Cd1 Cs2 F6 Hg1 [Fm-3m] | DFT-PBE | bulk modulus 51 GPa
Mo1 S1 Se3 Ta1 [P3m1], Cl-on-S substitution (Cl_{S}), 1-in-4 replacement | PBE+D3(BJ) | unit cell dimension a 3.318 Å | c lattice constant 12.58 Å | average distance from the impurity site to the 3 nearest atoms 2.567 Å | atomic volume change ΔΩ/Ω0 0.426 %